Computed values

## C interstitial near the interface of SiO2 on the (0001) and (000-1) faces of 4H-SiC, model 3, 1.3 Å inside the a-SiO2 layer from interface 1, the (0001) Si face of 4H-SiC, (1 O, 1 Si) bonding in the +2 charge state, (1 O, 2 Si) in the -2 charge state
HISS results
remark: one site in one model; shallow levels aren't counted; includes a wider rearrangement of the stack
stable charge state at the VBM of 4H-SiC: 2 e
q at E_F = E_CBM (4H-SiC): -1 e